Mo4SSe7 (Pm, #6) (+3% biaxial strain in the (001) plane) was studied in PET-MAD-S 1.6+D3(BJ) (machine-learned potential), where its energy relative to the unstrained cell equals 20.82 meV/atom and its mean in-plane stress, positive in tension equals 5.339 GPa.
Within HSEsol, LaAgTa2O7 (I-4m2, #119) (-3% uniaxial strain along [110]) is found to have a calculated smallest direct gap of 2.683 eV.
Within PBE, Sc4GaN5 (R-3m, #166) (on the lattice of Sc4InN5) is found to have a mean distance to the nearest neighbour of 2.269 Å and a mean distance from the Ga site to its 6 nearest neighbours of 2.233 Å.
Within PBE, OsAgS3 (R3c, #161) is found to have a volume of 18.2 Å³/atom.
ZrTiO4 (Pc, #7) (-0.75% uniaxial strain along [100]) was studied in PET-MAD-S 1.6+D3(BJ) (machine-learned potential), where its volume equals 10.8 Å³/atom.
Ga3AlN4 (Pm, #6) (at 5 GPa) was studied in PBEsol (remark: doubtful), where its hole mass (harmonic mean over directions) equals 0.594 m_e.
ScAgO3 (Pm-3m, #221) (on the lattice of LaAgO3) was studied in LAK, where its calculated band gap equals 0.00 eV.
Within PBE+D3(BJ), Pt2SSe3 (P-1, #2) is found to have a volume of 19.2 Å³/atom.
Within r2SCAN, Na3AlP2 (C2/c, #15) (-4.5% biaxial strain in the (001) plane, other dimensions held) is found to have a mean distance to the nearest neighbour of 2.560 Å, a shortest distance from Al to its first shell of neighbours of 2.380 Å and a longest distance from Al to its first shell of neighbours of 2.381 Å.
Within MS2, NbZrTiO6 (P3m1, #156) is found to have a density of states within about 0.2 eV of the Fermi level of 0.438 states/eV per atom, a spin polarisation near the Fermi level of 100 % and a largest spin moment on one atom of 0.622 μB.
CoZn2V2O8 (C2/c, #15) was studied in PBE+U, where its lattice constant a equals 18.58 Å, its lattice constant b equals 5.847 Å, its lattice constant c equals 5.070 Å and its β of the conventional cell equals 90.60 °.
Within PBE, HfZrN2 (P4/mmm, #123) (+3% biaxial strain in the (001) plane) (remark: without LO-TO splitting) is found to have a highest zone-center phonon of 514 cm-1.
Within PBE, Cs3CoF6 (Fm-3m, #225) (remark: not the ground state) is found to have a magnetic moment of 0.40 μB/atom.
Within AM05, 15R-SiC (R3m) (-1% biaxial strain in the (0001) plane) is found to have a hole mass (harmonic mean over directions) of 0.728 m_e. In experiments on unstrained SiC (α, hexagonal, P63mc), the hole mass is 1 m_e.
Within r2SCAN, zinc-blende SiGe (F-43m) is found to have a calculated band gap of 0.78 eV. Measurements on Si0.5Ge0.5 (alloy, amorphous) find an optical gap of 1.43 eV (film, hydrogenated a-Si,Ge:H, about 50 at.% Ge, magnetron sputtered, Tauc plot).
Nb7Co6 mu phase (+4.5% biaxial strain in the (0001) plane, other dimensions held) was studied in RPBE, where its calculated band gap equals 0.00 eV.